Computed values

Task: estimate the PET-OMat-S (machine-learned potential) result for Co1 Fe2 Pt3 (P2/m, #10).
Answer: volume 14 Å³ per atom

Task: estimate the r2SCAN result for Tl6WO12 (R-3) (+6.75% shear strain between [11-20] and [0001]).
Answer: median energy of the optical transitions 4.609 eV, energy relative to the unstrained cell 9.647 meV/atom and shear stress 3.346 GPa

Q: What does r2SCAN+rVV10 give for P1 Pb1 Pt5 (P4/mmm, #123)?
A: The volume is 16 Å³ per atom.

Task: estimate the HSE06 result for strontium thioaluminate (I422, #97).
Answer: computed smallest direct gap 5.031 eV, shear modulus (Hill average) 23.49 GPa, Young's modulus (Hill average) 58.27 GPa, elastic constant C11 55.52 GPa, elastic constant C12 22.51 GPa and elastic constant C13 17.83 GPa

Q: What does r2SCAN+rVV10 give for Br2 Cl2 In2 Pb1 (C2/m, #12) (+2.4% (001) biaxial strain)?
A: The mean electron effective mass is 0.53 electron masses.

Q: What does PBEsol0 give for C7H3F2N (P2_1/m, #11)?
A: The computed band gap is 5.1 eV.

Q: What does LDA give for methane (I-43m, #217) (external pressure of 0.5 GPa) (remark: doubtful: the pseudopotential, basis or grid may have caused an error)?
A: The hole mass (harmonic mean over directions) is 1.330 m_e.

Task: estimate the PBEsol result for KAgHgS2 (C2/m) (+1.5% biaxial strain in the (010) plane).
Answer: computed smallest direct gap 0.333 eV

Q: What does TM give for Co2 Mn1 Ni9 (P4/mmm, #123)?
A: The net magnetic moment is 1.1 μB per atom.

Task: estimate the HSE06 result for Hg3Zn5S6Te2 (P3m1).
Answer: formation energy -0.6 eV per atom

Q: What does HSE06 give for NbMo8 (I4/mmm) (-0.5% biaxial strain in the (001) plane)?
A: The computed band gap is 0.0 eV.

Q: What does vdW-DF-C09 give for Mo11 W1 (Immm, #71)?
A: The computed band gap is 0.0 eV.

Task: estimate the rev-vdW-DF2 result for Hf1 S2 Sn1 Te2 (Imma, #74) (remark: without LO-TO splitting).
Answer: highest zone-center phonon frequency 290 cm⁻¹

Q: What does HSE06 give for L12 AuCu3 (Pm-3m)?
A: The density of states within about 0.2 eV of the Fermi level is 0.222 states/eV per atom.

Q: What does HSE06+D3 give for C6H6BFO2 (P2_1/c, #14)?
A: The mean electron effective mass is 2.70 electron masses.

Task: estimate the WC result for Co1 Pd1 Pt2 Si4 (Pm, #6) (remark: doubtful: the average over energy may be far from the value at the Fermi level itself, and can even change the other way).
Answer: density of states within about 0.2 eV of the Fermi level 0.254 states/eV per atom